FePd4Au (Pmmm), ↑↑ spin arrangement
functional: DFT-PBEsol
largest on-site spin moment: 3.174 μB
electronic density of states near the Fermi level (within about 0.4 eV): 0.920 states/eV per atom
spin polarisation in the vicinity of the Fermi level: -24.91 %